Computed values

- diamond cubic Si (space group Fd-3m), Zn on Si's site next to Zn on Si's site, charge +1, spin 1/2, about C2h symmetry, nucleus: Si with 4 Si at 2.33 to 2.36 Å, 3.81 Å from the atom with the most spin, mean of 4 alike: r²SCAN on HSE06 geometries (remark: probably depends on the cell's size; sensitive to the k-mesh; the isotropic part lacks core polarization) ²⁹Si isotropic hf coupling (Axx + Ayy + Azz)/3 -1.19 MHz, anisotropic ²⁹Si hyperfine constant b (A∥ = a + 2b) -1.83 MHz
- La-substituted wurtzite Zn0.67Mg0.33O (cation-site fraction 8.33%) with compensating cation vacancies (cation-site fraction 4.17%), stress-free, one quasi-random Zn26Mg16La4O48 cell: r²SCAN+rVV10 mean Z*⊥(Zn), perpendicular to c 2.01 e, mean transverse (Born) effective charge Z*T of Zn for displacement and polarization along c 2.04 e, mean Z*⊥(Mg), perpendicular to c 1.89 e, mean transverse (Born) effective charge Z*T of Mg for displacement and polarization along c 2.03 e, mean Z*⊥(La), perpendicular to c 3.77 e, mean transverse (Born) effective charge Z*T of La for displacement and polarization along c 4.13 e
- splitting of a free ReO2F molecule into neutral ReOF and O fragments: r²SCAN-D4//ωB97X-D3(BJ) (remark: not checked against measurements) energy required to break the bond at T = 0 K 7.14 eV
- gas-phase reaction W(CO)5(NH3) → W(CO)4(NH3) + CO: a collision-limit estimate on ωB97M(2)//PBE0-D3(BJ) (remark: not checked against measurements) log10 of an upper bound on the high-pressure rate constant in s⁻¹ at 200 °C -0.3, log10 of an upper bound on the high-pressure rate constant in s⁻¹ at 300 °C 3.1, log10 of an upper bound on the high-pressure rate constant in s⁻¹ at 400 °C 5.5
- the gas-phase dissociative ionization e⁻ + TiCl4(CO) → TiCl4⁺ + CO + 2 e⁻: ωB97M-V//ωB97X-D3(BJ) (remark: not checked against measurements) 0 K thermochemical limit for the reaction 11.30 eV
- W-substituted orthorhombic Pca2_1 Hf0.5Zr0.5O2 (W on 12.5% of cation sites) compensated by vacancies on 6.25% of cation sites, stress-free, one quasi-random Zr14Hf12W4O64 cell, single domain, axis 1 the long one and 3 along the polarization as counted from fluorite: r²SCAN+rVV10 (remark: not checked against measurements; the polar phase is strongly distorted; uncertain, as one strain is very soft) piezoelectric strain coefficient d31 -6.5 pm/V, piezoelectric strain coefficient d32 0.1 pm/V, piezoelectric strain coefficient d15 -7.0 pm/V, piezoelectric strain coefficient d24 3.5 pm/V
- the gas-phase dissociation SnMe(OMe) → Sn(OMe) + CH3: PBE0-D3(BJ)//ωB97X-D3(BJ) (remark: not checked against measurements) energy required to break the bond at T = 0 K 2.42 eV
- Si2H6* → 2 SiH3* on O-precovered Mo(110) (10.7 O/nm²), 1.12 nm² cell: r²SCAN+rVV10//rev-vdW-DF2 (remark: the same calculation in rev-vdW-DF2 missed its lab check on clean surfaces' barriers; the layer rearranges into a higher form than its reference, and a lower one may exist; an adsorbed state may be short-lived; the layer has a lower arrangement that the search missed) reverse reaction barrier with respect to separately adsorbed products 2.32 eV
- the gas-phase reaction In(OMe)3 + H2S → In(OMe)2(SH) + MeOH: transition-state theory on ωB97M-V//PBE0-D3(BJ) (remark: not checked against measurements; the reactants first form a complex; the barrier from the reactants' complex may be much higher) log10 of the pseudo-first-order rate coefficient (s⁻¹) at 300 °C under 100 Pa of the co-reactant 6.1, log10 of the pseudo-first-order rate coefficient (s⁻¹) at 400 °C under 100 Pa of the co-reactant 5.6
- bare NiAl(110), surface Ni atom (bonded to 6 Al and 4 Ni, and to Cl of the adsorbate; 0.2 Å below the adsorbate-free surface's top heavy atom; one of 2 alike) beside reacted Cl2 (split into 2 × Cl (on Al and Ni)), coverage 1.08 per nm²: r²SCAN on r²SCAN+rVV10 geometries (remark: other products may be lower) ground-state QTAIM charge of Ni -1.39 e, final-state Bader charge of Ni, including the core-hole charge -0.64 e
- FE-phase HfO2 (Pca21) with [Al] = 6.25% of cation sites, compensating [V_O] = 1.56% of O sites and the dopants filling consecutive cation c-planes one by one, stress-free, Hf30Al2O63 cell, single domain, axis 1 the long one and 3 along the polarization as counted from fluorite: LDA (remark: not checked against measurements) piezoelectric strain coefficient d33 -2.1 pm/V, piezoelectric strain coefficient d31 -2.5 pm/V, piezoelectric strain coefficient d32 -1.6 pm/V, piezoelectric strain coefficient d15 -2.0 pm/V, piezoelectric strain coefficient d24 8.4 pm/V, effective piezoelectric coefficient d33,f of a clamped film along c -3.37 pm/V
- CHNH2(ads) → CNH2(ads) + H(ads) on Si-terminated NiSi2(111): RPBE//rev-vdW-DF2 reaction barrier measured from the adsorbed reactant 1.58 eV